Simulation summary

Q: What does LAK on r²SCAN geometries give for an In atom (bonded to 6 O at 2.04 to 2.48 Å) in low-density a-InGaZnO$_{4}$ model with ρ = 5.53 g·cm⁻³ (melt-quench model no. 5, without defects) (remark: such values missed their lab check, which had only other elements; a learned potential made the glass)?
A: The quadrupole coupling C_Q of ¹¹⁵In is 199 MHz.